With HSE12, we obtain for a (110)-cut slab of Cd2ZnSe3 (~8 Å thick ({21-30} of the parent hexagonal lattice)) an ionization potential of 6.62 eV. With SG4, we obtain for the (100) surface of Ag2GeS2Te (space group Imm2) (8.3 Å film) an ionization potential of 5.34 eV. With r2SCAN, we obtain for a Bi2Se2Te(100) slab (space group Immm, #71) (film 12.7 angstroms in thickness) an ionization potential of 5.40 eV. Calculations on the (001) surface of LuBiO4 (space group P21/c) (7.6 Å film) with PBEsol yield an ionization potential of 6.19 eV. With MVS, we obtain for a Fe2Nb2O7(010) slab (space group C2/m, #12) (film 8.1 angstroms in thickness) an ionization potential of 4.53 eV. With PBEsol, we obtain for a KGaH2(001) slab (space group Cmcm, #63) (film 18.0 angstroms in thickness) an ionization potential of 2.76 eV. Calculations on a Ba4SbTe2Br(100) slab (space group I4/mmm, #139) (film 13.8 angstroms in thickness) with HISS yield an ionization potential of 3.72 eV. Calculations on an ordered Ga0.2Al0.8As0.8Sb0.2(100) slab (space group I-4m2, #119) (film 8.2 angstroms in thickness) with SCAN+rVV10 yield an ionization potential of 5.18 eV.